Calculated properties

[r2SCAN] double perovskite Ba2TmNbO6(100) surface, TmNbO4 termination above O, from the bulk band edges (remark: 4f levels left out): EA = 2.19 eV
[r2SCAN] CuB2O4 (I-42d), (110) surface, ending in O over CuBO, from the bulk band edges: EA = 6.10 eV
[HSE06] Ga4Sb3As(210) surface (P-43m), Ga termination above 2 Sb, from the bulk band edges: EA = 4.19 eV
[HSE06] Bi2NiGaO6(0001) surface (R3), Ga termination above 3 O, from the bulk band edges: EA = 4.66 eV
[r2SCAN] Mg5Se4S (Immm), (010) surface, ending in Mg5Se4S over Mg5Se4S, from the bulk band edges: EA = 2.68 eV
[r2SCAN] RbNaTiO3(10-1) surface (C2/c), O termination above RbNaTiO, from the bulk band edges: EA = 1.38 eV
[HSE06] SrCa(O2)2(001) surface (C2/m), O termination above Sr, from the bulk band edges: EA = 0.71 eV
[HSE06] tristrontium silicate(100) surface (I4/mcm), Sr termination above 2 O, from the bulk band edges: EA = -1.14 eV
[r2SCAN] BaAl4O7 (C2/c), (110) surface, ending in AlO over O, from the bulk band edges: EA = 1.22 eV
[r2SCAN] cryolite-type sodium aluminum hexahydride(010) surface, H termination above H, from the bulk band edges: EA = 1.77 eV
[HSE06] Ba3CrO5(100) surface (I4/mcm), Ba termination above 2 O, from the bulk band edges (remark: The ionisation energy lies outside the usual range, so it may be wrong): EA = -0.86 eV
[HSE06] Cs4MnAs2S8(010) surface (P-1), Cs termination above S, from the bulk band edges: EA = 1.84 eV